CaAc₂InN (P4/mmm, #123) by r2SCAN+rVV10 -> ρλ along the worst axis 102 ×10⁻¹⁶ Ω m²
KMoO(PO4)Cl (P4/nmm) by r2SCAN+U -> P–O nearest-neighbor distance 1.54 Å, Mo–O nearest-neighbor distance 1.66 Å, Mo–Cl nearest-neighbor distance 2.61 Å, K–O nearest-neighbor distance 2.99 Å